We ran r²SCAN on TlAgS (Pnma, No. 62) and found that its hole effective mass along c is 0.48 mₑ, its effective mass of holes in the b direction is 0.52 mₑ and its m*h,a is 3.9 mₑ. When FeCo₂Zn (P4/mmm, No. 123) is calculated with r²SCAN, the EFG Vzz (Fe) is 0.64 ×10²¹ V/m², the (Vxx − Vyy)/Vzz at the Fe site is 0.00, the EFG Vzz (Co) is 2.24 ×10²¹ V/m², the (Vxx − Vyy)/Vzz at the Co site is 0.00, the magnitude of CQ(Co) is 22.7 MHz and the position of the highest-frequency peak in the cobalt NQR spectrum is 4.87 MHz. When RbPbVBr₆ (C2, No. 5) is calculated with HSE, the magnitude of the largest V magnetic moment within atomic spheres is 1.85 μB. We ran HSE on BiVO(PO4) (P-1) and found that its magnitude of the largest V magnetic moment within atomic spheres is 2.26 μB. We ran r²SCAN on Y₂Sc₄C₃S₃ (C2/c, No. 15) and found that its mean net atomic charge of Y from Bader analysis is 1.87 e, its mean net atomic charge of Sc from Bader analysis is 1.78 e, its mean net atomic charge of C from Bader analysis is -2.21 e and its mean net atomic charge of S from Bader analysis is -1.41 e. When NbMoTe4 (C2/m) is calculated with r²SCAN+rVV10, the EFG Vzz (Nb) is -8.79 ×10²¹ V/m², the (Vxx − Vyy)/Vzz at the Nb site is 0.33, the magnitude of CQ(Nb) is 68.0 MHz, the position of the highest-frequency peak in the niobium NQR spectrum is 11.2 MHz, the EFG Vzz (Mo) is -7.73 ×10²¹ V/m² and the (Vxx − Vyy)/Vzz at the Mo site is 0.15. We ran r²SCAN+U shifted to the HSE06 gap on SrMg₁₄MnO₁₆ (Pmmm, No. 47) and found that its na(589 nm) is 1.78, its refractive index for 589 nm light polarised parallel to the b-axis is 1.76 and its index of refraction along c at a wavelength of 589 nm is 1.76. When C₁₀H₈N₈ (P1̄, No. 2) is calculated with r²SCAN+rVV10 shifted to the HSE06 gap, the direct absorption onset at α = 1 μm⁻¹ is 3.70 eV, the calculated blueshift of the absorption onset from the bandgap is 0.05 eV, the direct absorption onset at α = 10 μm⁻¹ is 3.77 eV, the α_direct at λ = 589 nm is 0.00 per μm and the ideal solar cell efficiency for a 0.5 μm thick absorber with direct absorption only is 0.6 %. We ran r²SCAN+rVV10 on Ba₂SrSb₂ (P4/mbm, No. 127) and found that its mean net atomic charge of Ba from Bader analysis is 1.21 e, its mean net atomic charge of Sr from Bader analysis is 1.30 e and its mean net atomic charge of Sb from Bader analysis is -1.86 e. When La₁₀S₁₉ (P4₂/n, No. 86) is calculated with r²SCAN, the effective mass of conduction electrons within the a–b plane is 0.40 mₑ and the me*[001] is 0.72 mₑ. We ran r²SCAN on Mg₅Pd₂Au (Pbam, No. 55) and found that its Mg–Au nearest-neighbor distance is 2.69 Å and its Mg–Pd nearest-neighbor distance is 2.73 Å. When ordered Rb₀.₅Na₀.₅I (R3̄m, No. 166) is calculated with r²SCAN+rVV10, the mean atoms-in-molecules (AIM) basin volume for Rb is 29.8 Å³, the mean atoms-in-molecules (AIM) basin volume for Na is 10.7 Å³ and the mean atoms-in-molecules (AIM) basin volume for I is 59.6 Å³. When ErOsB₄ (Pbam, No. 55) is calculated with r²SCAN, the modulus of rigidity is 196 GPa, the Young's modulus is 467 GPa, the lateral contraction ratio ν is 0.19, the D_calc is 11.1 g/cm³, the bulk modulus of elasticity is 251 GPa and the universal anisotropy index (5G_V/GR + KV/KR − 6) is 0.06. We ran r²SCAN+U on CuZnGe2O6 (C2/c) and found that its volume is 11.3 Å³ per atom. When Pt₂InBi₂ (P2₁/m, No. 11) is calculated with r²SCAN, the real part of the dielectric function at 633 nm is -6.1 and the optical dielectric constant (imaginary part, 633 nm) is 21. When TaFeNiAl (F-43m) is calculated with r²SCAN, the electronic DOS at the Fermi energy is 0.20 per eV per atom. When K₂GeO₂S (C2/m, No. 12) is calculated with r²SCAN shifted to the HSE06 gap, the refractive index for 589 nm light polarised parallel to the b-axis is 1.68, the refractive index at 589 nm approximately along c* is 1.73 and the principal refractive index at 589 nm (6° from a) is 1.87. When Ca₂RuIr₃Ge₄ (P4̄m2, No. 115) is calculated with r²SCAN, the interband contribution to ε2 at 3 eV is 9.5 and the interband contribution to ε2 at 5 eV is 5.9. When MnTi2GeO6 (R3) is calculated with r²SCAN+U, the modulus of rigidity is 37.2 GPa, the Young's modulus is 100 GPa, the lateral contraction ratio ν is 0.35, the D_calc is 4.53 g/cm³, the bulk modulus of elasticity is 94.3 GPa and the universal anisotropy index (5G_V/GR + KV/KR − 6) is 1.9. We ran r²SCAN on KAgF₅ (C2/m, No. 12) and found that its bulk modulus is 28 GPa. When WRu₄Al₃ (I4/mmm, No. 139) is calculated with r²SCAN, the elastic tensor component C11 is 440 GPa, the elastic tensor component C12 is 160 GPa, the elastic tensor component C13 is 158 GPa, the elastic tensor component C33 is 435 GPa, the elastic tensor component C44 is 130 GPa and the elastic tensor component C66 is 148 GPa. When V₆GeSb (Pm3̄, No. 200) is calculated with r²SCAN, the E_form is -0.32 eV atom⁻¹. We ran r²SCAN on Y₃Zr₃IrTe₂ (P6̄2m, No. 189) and found that its bulk resistivity times mean free path along the axis where the product is largest is 56.1 ×10⁻¹⁶ Ω m². When CsSb₂O₄(PO₄) (C2/m, No. 12) is calculated with r²SCAN, the elastic tensor component C44 is 36.5 GPa, the elastic tensor component C55 is 39.3 GPa, the elastic tensor component C66 is 39.0 GPa, the elastic tensor component C15 is -7.4 GPa, the elastic tensor component C25 is -1.8 GPa and the elastic tensor component C35 is -1.7 GPa.